r2SCAN with spin-orbit coupling predicts that ordered Mg₀.₅Zn₀.₅Se (space group I-42d) has a r2SCAN valence-band split-off energy of 0.371 eV, a r²SCAN spin-splitting energy ΔE at the VBM of 0.000 meV, a valence-band-edge Rashba constant calculated with r²SCAN of 0.01 eV Å, a conduction-band-edge spin splitting calculated with r²SCAN of 0.000 meV and a Rashba coupling strength αR at the bottom of the conduction band in r2SCAN of 0.00 eV Å. r2SCAN with spin-orbit coupling gives HfS₂ (space group Fd-3m) a r2SCAN valence-band split-off energy of 0.169 eV, a r²SCAN spin-splitting energy ΔE at the VBM of 0.000 meV, a valence-band-edge Rashba constant calculated with r²SCAN of 0.00 eV Å, a conduction-band-edge spin splitting calculated with r²SCAN of 0.000 meV and a Rashba coupling strength αR at the bottom of the conduction band in r2SCAN of 0.00 eV Å. r2SCAN with spin-orbit coupling predicts that Hg₃Ga₂Te₅Br₂ (space group C2) has a r2SCAN valence-band split-off energy of 0.678 eV, a r²SCAN spin-splitting energy ΔE at the VBM of 20 meV, a valence-band-edge Rashba constant calculated with r²SCAN of 0.55 eV Å, a proportion of spin along one axis at the top of the valence band (r2SCAN meta-GGA) of 100 % and an overall uniaxial spin fraction at the valence band maximum in r²SCAN of 96 %.